Simulation summary

We ran r²SCAN on Pt3Sc2Sr in Pnma, No. 62 and found that its formation energy from the elements is -1.1 eV per atom.